| compound | space group | theory | shear modulus [GPa] | Young's modulus [GPa] |
|---|---|---|---|---|
| Sc2InSe4 | C2/m | DFT (r2SCAN) | 21 | 55 |